Calculated properties

At the r2SCAN level, a (110)-oriented Ni3S4 surface (Fd-3m) (a half layer of S termination above a half layer of Ni, a half layer of S and Ni2S2) shows a mean in-plane tensile surface stress of 0.4 N/m.
At the HSE06 level, a zirconium–silicon defect pair (Zr(La)–Si(La)) in hexagonal La2O3 (remark: the host may rearrange around Si_La–Zr_La(0)) shows a (2+/0) CTL above the VBM of 4.45 eV and a (2+/0) CTL below the CBM of 0.86 eV.
According to r2SCAN+U, a (100)-oriented MnNaCs2F6 surface (C2/m) (Cs termination above F and Cs, from the bulk band edges) has a CBM depth below vacuum of 3.02 eV.
According to r2SCAN with HSE06 band edges, an arsenic vacancy defect (Vac(As)) in B6As (R-3m) has an emission linewidth at room temperature for electron capture by the +1 charge state of 0.30 eV.